Q: What does DD-PBE0 on HSE06 geometries give for a hydrogen interstitial neighboring an oxygen interstitial in zinc blende SiGe (space group F-43m) (ordered alloy, charge state 0, S = 1/2, approximately Cs symmetry) (remark: this charge is never the stable one)?
A: The total spin-up minus spin-down population of the Ge atoms is 0.63 electrons, the total spin-up minus spin-down population of the H atoms is 0.01 electrons, the total spin-up minus spin-down population of the O atoms is 0.04 electrons and the total spin-up minus spin-down population of the Si atoms is 0.32 electrons.